crystal & space group & system & method & remark & result \\
\hline
Ba,Ta:HfO$_2$, orthorhombic Pbcn, 6.25% Ba + 12.5% Ta on cation sites & - & zero stress, one Hf$_{26}$Ta$_4$Ba$_2$O$_{64}$ special quasirandom structure (SQS) & PBEsol & not checked against measurements & shortest edge of the pseudocubic cell 4.933 Å; middle edge of the pseudocubic cell 5.225 Å; longest edge of the pseudocubic cell 5.671 Å \\
amorphous In-Ga oxide (In:Ga = 1:5) & - & O atom (bonded to 3 Ga; 2.36 Å from the defect) at an O vacancy (charge 0; the missing O was bonded to 4 Ga; nearest metals Ga at 1.5 Å, Ga at 2.0 Å, Ga at 2.3 Å, Ga at 2.4 Å and Ga at 3.3 Å) & LAK on r2SCAN geometries & such values missed their lab check; a learned potential made the glass & quadrupole coupling C_Q of ¹⁷O 5.78 MHz \\
h-BN & P63/mmc & C on B's site next to C on N's site, at the measured lattice, charge -1, C2v symmetry & r2SCAN & - & bond length C-C (at the defect) 1.404 Å; net spin moment 1 μB \\
wurtzite gallium nitride & P6$_3$mc, hexagonal & phosphorus-on-nitrogen substitution neighboring a vacancy on the nitrogen sublattice, total magnetic moment 1 μB for q = +2 and 0 μB for q = +1 & HSE06 & one charge is never the lowest (negative U) & transition level above valence band (+2/+1) 0.39 eV; transition level below conduction band (+2/+1) 2.82 eV \\
(010)-oriented monoclinic ZrO$_2$ between two (001)-oriented TiN electrodes with O added at an areal density of 5.5 nm⁻² & - & N atom (bonded to 4 Ti at 1.94 to 2.29 Å and 1 La at 2.40 Å; bonded to the added La; 0.3 Å into the electrode from the electrode's outer plane) at La on Ti's site (0.6 Å outside the electrode's outer plane) in a stack & PBEsol ΔSCF on r2SCAN geometries & atoms' shifts narrowly missed their lab check; one small model of the interface & core-level N 1s binding-energy shift (relative to the same atom without the defect) -0.42 eV; initial-state part of the N 1s shift (relative to the same atom without the defect) -0.50 eV; final-state (screening) part of the N 1s shift (relative to the same atom without the defect) 0.08 eV \\
non-crystalline Al$_2$O$_3$ carrying 7.2 OH per nm² of surface & - & C atom (bonded to 3 H and C; one of 6 alike) of intact adsorbed W(NtBu)2(NMe2)2, surface concentration Γ = 0.45 nm⁻² & r2SCAN on r2SCAN+rVV10 geometries & one small patch, and a learned potential made the glass; the surface is metastable, as it has a lower form; at best metastable, as a reacted form is lower & Bader charge of C (ground state) 0.05 e; Bader charge of C (with the core hole, counting its charge) -1.09 e; adsorbate's gain of Bader electrons with the core hole (which overstates the charge transfer) 0.09; range of the initial-state C 1s shifts over the like atoms (highest less lowest) 0.39 eV \\
Cl loss from SiH$_3$Cl* to form SiH$_3$* and Cl* on the Si-terminated (111) facet of C54-type TiSi$_2$ already bearing 5.9 I adatoms per nm² & - & periodic surface cell of 1.36 square nanometres & harmonic transition-state theory on r2SCAN+rVV10//rev-vdW-DF2 & the same calculation in rev-vdW-DF2 missed its lab check on clean surfaces' barriers; the layer has a lower arrangement that the search missed; the surface itself rearranges; the path may rise further; only an estimate, as no saddle converged & log10 of the forward rate constant in s⁻¹ (200 °C) 5.1; log10 of the forward rate constant in s⁻¹ (300 °C) 6.1; log10 of the forward rate constant in s⁻¹ (400 °C) 6.8; log10 of the reaction probability per collision from the gas (300 °C, if the layer doesn't block it) -6.8 \\
cubic boron arsenide & F$\bar{4}$3m, cubic & chromium-on-boron substitution, global-minimum configuration found for each charge state & DD-r2SCAN & not checked against measurements & lowest principal value of the elastic dipole (positive if it expands the crystal) (charge -1, Fermi level at the valence band top) 7.7 eV; middle principal value of the elastic dipole (positive if it expands the crystal) (charge -1, Fermi level at the valence band top) 19.1 eV; highest principal value of the elastic dipole (positive if it expands the crystal) (charge -1, Fermi level at the valence band top) 19.1 eV \\
CH$_3$CH$_2$CCHCHCHCH on Co/Si-terminated CoSi$_2$(110) & - & - & rev-vdW-DF2 & - & net Bader charge on the adsorbate -2.19 e; work function change on adsorption (one adsorbate per 1.21 nm²) -0.58 eV; highest harmonic wavenumber of the adsorbate 3021 cm-1 \\
SiO$_2$(101) (α-cristobalite, 4.9 single silanols/nm²) & - & band of the bend of OH bonded to Si (mixed with the Si-O stretch of OH bonded to Si; the lower in wavenumber of 2 such; one mode per cell) at the reacting site before the step O-HfCl3* + tBuOH → O-HfCl2(OtBu)* + HCl (earlier: HfCl4 binds at O-H and loses Cl as HCl), slab model with a cell area of 1.6 nm² & PBEsol & not checked against measurements & infrared intensity (per cell, field normal to the surface) 85 km/mol \\
Ti$_{48}$W$_{12}$N$_{40}$ as a non-crystalline solid & - & melt-and-quench method & PBEsol & a learned potential made the glass & shortest distance from W to the nearest W 2.49 Å; shortest distance from W to the nearest N 1.92 Å; shortest distance from W to the nearest Ti 2.49 Å; shortest distance from N to the nearest N 2.42 Å; shortest distance from N to the nearest Ti 1.89 Å; shortest distance from Ti to the nearest Ti 2.46 Å \\
adsorbed AlI$_2$ → adsorbed AlI + adsorbed I on η2-CuAl(001) with Al/Cu termination, lattice axes labelled so that b < c < a & - & - & rev-vdW-DF2 & this method puts whole depositions too far uphill & reaction energy (each species adsorbed separately) -0.13 eV \\